r²SCAN molecular dynamics predicts that the recoil ejection of O from the surface of clean Cu₂O(111) (T = 0 K, cell area A = 1.24 nm², E_recoil = 7.456 eV, outward and ⊥ surface, O bound to 4 substrate Cu atoms, height −1.14 Å relative to the topmost atom, single trajectory) has a kinetic energy of the O along the normal (at 5.78 fs) of 6.82 eV, a kinetic energy of the O along the normal (at 11.86 fs) of 6.08 eV, a kinetic energy of the O along the normal (at 17.33 fs) of 4.79 eV, a kinetic energy of the O along the normal (at 25.28 fs) of 2.65 eV, a kinetic energy of the O along the normal (at 36.19 fs) of 1.45 eV and a kinetic energy of the O along the normal (at 48.06 fs) of 0.90 eV.